Calculated properties

Within r²SCAN+U, K$_{3}$TiF$_{6}$ (space group P$\bar{1}$) is found to have a minimum Ti–F interatomic distance of 1.94 Å and a minimum K–F interatomic distance of 2.53 Å.

Within DFT-r2SCAN, Ce2ON (space group R-3m) is found to have a minimum Ce–N interatomic distance of 2.51 Å and a minimum Ce–O interatomic distance of 2.54 Å.

Within DFT-r2SCAN, Y$_{4}$Pd$_{6}$Pt$_{7}$ (space group Im$\bar{3}$m) is found to have a minimum Pd–Pt interatomic distance of 2.55 Å and a minimum Y–Pt interatomic distance of 3.00 Å.

C$_{8}$H$_{17}$ClF$_{2}$N$_{3}$O$_{2}$P (space group P$\bar{1}$) was studied in r²SCAN+rVV10, where its minimum H–N interatomic distance equals 1.01 Å, its minimum C–H interatomic distance equals 1.09 Å, its minimum C–O interatomic distance equals 1.22 Å, its minimum C–F interatomic distance equals 1.34 Å, its minimum P–O interatomic distance equals 1.49 Å and its minimum C–Cl interatomic distance equals 1.79 Å.

Within r²SCAN+rVV10, potassium monophosphide (space group P2$_{1}$2$_{1}$2$_{1}$) is found to have a shortest P–P bond length of 2.24 Å and a minimum K–P interatomic distance of 3.17 Å.

CoGaGe$_{2}$ (space group Cmcm) was studied in DFT-r2SCAN, where its minimum Co–Ga interatomic distance equals 2.43 Å and its minimum Co–Ge interatomic distance equals 2.48 Å.

Within DFT-r2SCAN, SrVHTeO$_{6}$ (space group P2$_{1}$/c) is found to have a minimum H–O interatomic distance of 0.99 Å, a minimum V–O interatomic distance of 1.66 Å, a minimum Te–O interatomic distance of 1.85 Å and a minimum Sr–O interatomic distance of 2.51 Å.

CaPtGe$_{2}$ (space group Immm) was studied in DFT-r2SCAN, where its shortest Ge–Ge bond length equals 2.41 Å, its minimum Pt–Ge interatomic distance equals 2.50 Å, its minimum Ca–Ge interatomic distance equals 3.02 Å and its minimum Ca–Pt interatomic distance equals 3.24 Å.

Within DFT-r2SCAN, NaV$_{2}$Se$_{3}$S (space group Pm) is found to have a minimum V–S interatomic distance of 2.33 Å, a minimum V–Se interatomic distance of 2.50 Å and a minimum Na–Se interatomic distance of 2.91 Å.

Within DFT-r2SCAN, MgHf$_{2}$Zr$_{3}$ (space group P4/mmm) is found to have a minimum Hf–Zr interatomic distance of 3.12 Å, a shortest Mg–Mg bond length of 3.15 Å and a shortest Zr–Zr bond length of 3.15 Å.

HfNb2Pd9 (space group I4/mmm) was studied in DFT-r2SCAN, where its minimum Hf–Pd interatomic distance equals 2.77 Å, its minimum Nb–Pd interatomic distance equals 2.77 Å and its shortest Pd–Pd bond length equals 2.77 Å.

Within r²SCAN+rVV10, PbAs2I8 (space group P-1) is found to have a minimum As–I interatomic distance of 2.58 Å and a minimum Pb–I interatomic distance of 3.18 Å.